At the r²SCAN+rVV10 with HSE06 band edges level, hexagonal Cr2AlC(0001)/rhombohedral YOF(0001) (remark: this method failed a lab check: a barrier's change between two metals on one substrate) shows an E_c − E_F at the interface of 2.17 eV and an E_F − E_v at the interface of 4.49 eV.